With HSE06, we obtain for Mn1 Ni4 Pd2 Pt1 [P4/mmm] an elastic tensor component C13 of 108.2 GPa, an elastic tensor component C33 of 193.0 GPa, an elastic tensor component C44 of 94.75 GPa, a largest local magnetic moment (spin contribution) of 4.306 Bohr magnetons, a VRH Poisson's ratio of 0.295 and a longitudinal sound speed in the polycrystalline material of 4.630 km s⁻¹.
With r2SCAN, we obtain for Hf1 Lu2 O6 Sr1 [R-3] an effective mass of electrons of 0.46 mₑ.
Calculations on Hf3SiO8 [I-42m] with PBEsol yield a volume per atom of 10.5 A^3/atom.
Calculations on Mn1 Te3 [P2_1/m] with PBEsol+DMFT yield a computed bandgap of 0.00 eV.
With AM05, we obtain for Li1 S3 Ta1 [Pnma] an effective mass of electrons of 0.72 mₑ.
With HSE06, we obtain for In1 Li1 Ni1 Zr1 [P4/nmm] a mean density of states in a window of roughly ±0.2 eV centred on E_F of 0.307 states/eV per atom.
With HSE06, we obtain for Mo1 S3 [P6_3] a computed bandgap of 0.88 eV.
With TASK, we obtain for KScSSe [R3m] an effective mass of electrons of 0.80 mₑ.
With rMS-RPBEl, we obtain for Al1 Ca1 In2 Mn1 [P4/mmm] (remark: not the ground state; doubtful) a formation energy per atom of 0.01 eV per atom.
Calculations on ordered GaSb0.25As0.75 [P6_3mc] with r2SCAN yield an elastic tensor component C33 of 153.6 GPa, an elastic tensor component C44 of 35.11 GPa, a VRH Poisson's ratio of 0.236, a theoretical Vickers hardness (H_v, empirical model) of 6.463 GPa, a longitudinal sound speed in the polycrystalline material of 4.807 km s⁻¹ and a transverse sound velocity v_t of the polycrystalline aggregate of 2.826 km s⁻¹.
With HSEsol, we obtain for a 2D sheet of In1 Si1 Te3 (in-plane ε_xx = ε_yy = -3%) a computed bandgap of 1.36 eV.
With HSE06+D3, we obtain for C4H16B5NO11 [P1] ((001) in-plane biaxial strain of -0.75%) a computed bandgap of 7.23 eV.